## Sn3Hf6C4 (#187)
GGA-PBEsol results
bulk modulus B0: 152 GPa